Simulation summary

gaseous GeI4, name: germanium tetraiodide by ωB97M-V//ωB97X-D3(BJ) (remark: not checked against measurements) -> adiabatic ionisation energy to the rearranged cation 9.15 eV, adiabatic EA 2.66 eV
gaseous Ge(SiH3)2, name: bis(silyl)germanium by B2GP-PLYP-D3(BJ)//ωB97X-D3(BJ) (remark: not checked against measurements) -> adiabatic ionization energy 7.70 eV, VEA 1.70 eV, adiabatic EA 1.93 eV, anion VDE 2.10 eV
gaseous LaCl3, name: lanthanum trichloride by ωB97M-V//ωB97X-D3(BJ) (remark: not checked against measurements) -> adiabatic ionization energy 10.12 eV, VEA 1.26 eV, adiabatic EA 1.35 eV, anion VDE 1.48 eV
gaseous GeH2(OSiMe3), name: dihydrido(trimethylsiloxo)germanium by ωB97M-V//ωB97X-D3(BJ) (remark: not checked against measurements) -> adiabatic ionization energy 6.99 eV
gaseous CHF2CHF, name: 1,2,2-trifluoroethyl radical by ωB97M-V//ωB97X-D3(BJ) -> adiabatic ionization energy 9.17 eV
gaseous AsH2, name: arsenic dihydride by ωB97M-V//ωB97X-D3(BJ) -> adiabatic ionization energy 9.31 eV
gaseous ZrF4(NCMe), name: (acetonitrile)tetrafluorozirconium by ωB97M-V//ωB97X-D3(BJ) (remark: not checked against measurements) -> adiabatic ionisation energy to the rearranged cation 11.03 eV, adiabatic EA 0.64 eV, anion VDE 2.39 eV
gaseous MoCl4(NCO), name: tetrachloro(isocyanato)molybdenum by ωB97M-V//ωB97X-D3(BJ) (remark: not checked against measurements) -> adiabatic ionization energy 9.19 eV